Simulation summary

[RPBE//rev-vdW-DF2] the reaction Co(CH2CHCH2)(CO)3* → Co(CO)3* + CH2CHCH2* on Co/Si-terminated CoSi(100) precovered with 5.1 I per nm², 1.56 nm² cell (remark: it binds differently on the clean surface): transition-state energy relative to that on the clean surface, both referenced to the gas phase = 2.05 eV
[r2SCAN+rVV10] cluster of 3 palladium atoms on a silanized, (101)-oriented α-cristobalite SiO2 substrate with 2.4 trimethylsilyloxy and 2.4 OH groups per square nanometre, most stable three-dimensional or standing geometry (remark: may include a change of the surface itself; an atom lies within the surface): d_min(Pd-Pd) in the cluster = 2.46 Å, distance to the nearest surface H atom = 1.80 Å, Σq_Bader over the cluster atoms = 0.01 e, Σm_Hirshfeld over the cluster atoms (spin only) = 0.0 μ_B, binding energy of the cluster to the surface, relative to the free cluster in the same frozen geometry (positive if bound) = 2.02 eV
[LAK + Landauer transport] Ru substituting for Al at the Σ5 (310)[001] symmetric tilt grain boundary in θ-CuAl2, 1.1 solute atoms/nm² (remark: the same calculation in r2SCAN missed its lab check on pure metals' clean boundaries; may include another fault beside the boundary; may not be converged): added area-specific resistance vs. the undoped boundary = 0.229 fΩ m², RA = 0.753 fΩ m², ⟨R⟩, average electron reflection probability = 40.7 %, area-normalised Landauer conductance, G/A = 0.5398 ×10¹⁵ S/m²
[r2SCAN+rVV10] diamond(100)-(2×1), with one H on each dimer atom, after replacing 7.9 H per nm² by Cl, reaction H(surface) + HCl(g) → Cl(surface) + H2(g), 1.01 nm² supercell (remark: this method missed its lab check on metals): average reaction energy from zero to this coverage = 0.73 eV, mean energy change of the reaction on going from 4.0 nm⁻² to this coverage = 0.84 eV
[DFT-r2SCAN] amorphous InZnO_x (In/Zn = 5/1), O atom (neighbours In at 2.06 Å (which has 6 O), In at 2.09 Å (5 O), In at 2.11 Å (6 O); 2.67 Å from the defect) at an O vacancy with one H 3.7 Å away (charge -1; as H on metal; the missing O was bonded to 3 In; the metals nearest to the vacant site are In at 1.9 Å, In at 2.0 Å, In at 2.4 Å, In at 2.7 Å and Zn at 4.0 Å) (remark: not checked against measurements; a learned potential made the glass; the structure isn't a minimum in HSE06; it may ionize in a larger cell; metals trap two of the electrons, and in HSE06 such forms are almost never as stable as charge +1; without the cell's charged background, about 0.2 eV higher per unit of positive charge; with the core hole its sign may differ): O 1s binding energy shift in the initial-state approximation, relative to the O mean in the pristine film = -1.02 eV, O 1s binding energy shift without final-state effects, relative to the same atom in the absence of the defect = -0.70 eV
[DFT-HSE06] m-hafnium oxide, magnesium on the hafnium site complexed with titanium on the hafnium site, total spin moment of 0 μB in the 0 charge state and 1 μB in the -1 charge state, with a metastable structure in the 0 charge state (remark: may be a broken-symmetry spin state; one charge is never the lowest (negative U); such energies were too low in their lab check): vertical transition energy for radiative electron capture, initial charge state 0 = 4.08 eV
[transition-state theory on r2SCAN+rVV10] β-Si3N4(0001) functionalized with 6.0 NH2 and 6.0 NH per square nanometer, reaction N-H* + Ge(OMe)4 → N-Ge(OMe)3* + MeOH (first ligand exchange), cell area 1.50 nm² (remark: this method missed its lab check on barriers): log_10 k(100 °C) for barrier crossing by the adsorbed reactant (k in s⁻¹) = 6.5, log_10 k(200 °C) for barrier crossing by the adsorbed reactant (k in s⁻¹) = 7.9, log_10 k(300 °C) for barrier crossing by the adsorbed reactant (k in s⁻¹) = 8.8, log_10 k(400 °C) for barrier crossing by the adsorbed reactant (k in s⁻¹) = 9.5
[harmonic transition-state theory on r2SCAN+rVV10//rev-vdW-DF2] the reaction Ru(CO)5* → Ru(CO)4* + CO* on Al-terminated RuAl(100) precovered with 22.3 Ru per nm², 1.61 nm² cell (remark: the same calculation in rev-vdW-DF2 missed its lab check on clean surfaces' barriers; the program warned about an electronic state; the search may have missed a lower arrangement of the layer; no saddle was found on the path; may be too fast, as any rise to the separated fragments isn't counted): common logarithm of the reaction probability per molecule striking the surface from the gas at 300 °C = 0.0
[rev-vdW-DF2//r2SCAN+rVV10] (2×1)-reconstructed Ge(100) surface with each dimer atom capped by a single H, etch step (*Ge)2(*GeH)GeH + H2O(g) → (*Ge)2GeH(OH) + *GeH2 (H2O breaking the Ge-Ge dimer bond), cell area 1.28 nm² (remark: not checked against measurements): adsorption energy ΔE_ads of the unreacted species (more negative = more strongly bound) = -0.23 eV
[DFT-r2SCAN] amorphous In-Ga-Zn-O (In:Ga:Zn = 10:1:1), O atom (bonded to 3 In; to 4 In without the defect; 2.64 Å from the defect) at an O vacancy (charge +2; the missing O was bonded to 4 In; nearest metals In at 2.3 Å, In at 2.5 Å, In at 2.5 Å, In at 3.1 Å and In at 3.6 Å) (remark: not checked against measurements; a learned potential made the glass; without the cell's charged background, about 0.2 eV higher per unit of positive charge; with the core hole its sign may differ): O 1s binding energy shift in the initial-state approximation, relative to the O mean in the pristine film = 0.24 eV, O 1s binding energy shift without final-state effects, relative to the same atom in the absence of the defect = 0.27 eV
[DFT-HSE06] hexagonal lanthanum oxide, cobalt on the lanthanum site, charge 0, spin 2, about Cs symmetry, nucleus: La with 7 O at 2.33 to 2.76 Å, 3.34 Å from the atom with the most spin, mean of 2 alike (remark: hardly checked against measurements for such a metal; the isotropic part lacks core polarization): ¹³⁹La A-tensor principal component (smallest in magnitude) = 5.38 MHz, intermediate-magnitude principal value of the ¹³⁹La hyperfine tensor = 5.51 MHz, largest-magnitude principal value of the ¹³⁹La hyperfine tensor = 8.27 MHz
[DFT-HSE06] an N vacancy near the interface of amorphous Al2O3 on amorphous Si3N4, 5.2 Å into the amorphous Si3N4 from interface 2, at a site bonded to 3 Si (remark: one site in one model; a metastable level; this method missed its lab check; includes rebonding): vertical charge transition level above the VBM of amorphous Si3N4 (charge 0 → +1) = 0.78 eV, Franck-Condon relaxation energy in charge state +1 after the vertical transition from 0 = 1.72 eV, ΔQ (+1/0) = 8.7 amu^½ Å
[optB88-vdW//rev-vdW-DF2] the reaction MoO2Br2* + SiCl3* → MoO2Br* + SiBrCl3* on Mo/Si-terminated tetragonal MoSi2(110) (remark: this method puts whole depositions too far uphill): surface reaction energy ΔE, each adsorbate in its own cell = 0.49 eV
[transition-state theory with Eckart tunneling on r2SCAN-D4//ωB97X-D3(BJ)] protonolysis reaction HfI4(g) + PH3(g) → Hf(PH2)I3(g) + HI(g) (remark: the same calculation in ωB97M-V missed its lab check on rates): base-10 logarithm of the limiting high-pressure rate constant k∞ in cm³ molecule⁻¹ s⁻¹ at 100 °C = -31.1, base-10 logarithm of the limiting high-pressure rate constant k∞ in cm³ molecule⁻¹ s⁻¹ at 200 °C = -27.2, base-10 logarithm of the limiting high-pressure rate constant k∞ in cm³ molecule⁻¹ s⁻¹ at 300 °C = -24.6, base-10 logarithm of the limiting high-pressure rate constant k∞ in cm³ molecule⁻¹ s⁻¹ at 400 °C = -22.7
[transition-state theory with Eckart tunneling on PW6B95-D3(BJ)//ωB97X-D3(BJ)] protonolysis reaction BH(CH3)2(g) + H2(g) → BH2CH3(g) + CH4(g) (remark: the same calculation in ωB97M-V missed its lab check on rates): base-10 logarithm of the limiting high-pressure rate constant k∞ in cm³ molecule⁻¹ s⁻¹ at 100 °C = -25.7, base-10 logarithm of the limiting high-pressure rate constant k∞ in cm³ molecule⁻¹ s⁻¹ at 200 °C = -23.0, base-10 logarithm of the limiting high-pressure rate constant k∞ in cm³ molecule⁻¹ s⁻¹ at 300 °C = -21.2, base-10 logarithm of the limiting high-pressure rate constant k∞ in cm³ molecule⁻¹ s⁻¹ at 400 °C = -19.9
[RPBE] a Ga dangling bond (backed by two As and one O) near the interface of Al2O3 on cation-terminated In0.5Ga0.5As(001), 0.5 Å into the In0.5Ga0.5As from interface 1, the upper cation-terminated (001) face of In0.5Ga0.5As against Al2O3, total charge 0, reaction: among the atoms of Ga• + NH3, a step that breaks N-H and forms Ga-H and Al-O (remark: one path at one site in one model; a more direct path may be much lower; not checked against measurements): Ea,fwd = 1.49 eV